1. reaction Al(hfac)* → Al* + hfac* on Ru(0001), hfac: hexafluoroacetylacetonate: rev-vdW-DF2 (remark: this method missed its lab check) forward barrier Ea,fwd, referenced to the adsorbed reactant 1.39 eV